r²SCAN+rVV10 predicts that Hg3AsSe4Br (0001) (space group P6_3mc) (alternate slab termination) (remark: may be polar) has a surface energy of 0.25 J/m2.

r2SCAN gives the (0001) surface plane of lithium lanthanum selenide LiLaSe2 (space group R-3m) a surface energy of 0.27 J/m2.

r2SCAN gives the (401) surface of Ti5O7 (space group C2/m) a surface energy of 1.12 J/m2.

r2SCAN predicts that the (001) surface of LiSr4CuNi2N4 (space group Fmmm) (no spin) has a surface energy of 1.18 J/m2.

r2SCAN predicts that the (210) surface plane of Au-Zn compound AuZn (space group P2_13) has a surface energy of 1.05 J/m2.

r2SCAN gives the (211) surface plane of Y-Mg-Cu compound YMgCu4 (space group F-43m) a surface energy of 1.51 J/m2.

r2SCAN predicts that germanium disulphide (130) (space group Ibam) has a surface energy of 0.04 J/m2.

r2SCAN gives the (100) surface of OsCu2Zn3 (space group Cmmm) a surface energy of 1.64 J/m2.

r²SCAN+rVV10 predicts that the (10-11) surface plane of potassium scandium telluride KScTe2 (space group R-3m) has a surface energy of 0.50 J/m2.

r²SCAN+rVV10 gives the (110) surface of Rb3SbTe4 (space group Pnma) (remark: perhaps lowered by a distortion) a surface energy of 0.28 J/m2.

r²SCAN+rVV10 gives the (312) surface plane of Ni-Pd compound Ni4Pd (space group Cm) a surface energy of 2.19 J/m2.

r²SCAN+rVV10 predicts that NaAuNb4Br4F24 (10-1) (space group P-1) (remark: perhaps lowered by a distortion) has a surface energy of 0.33 J/m2.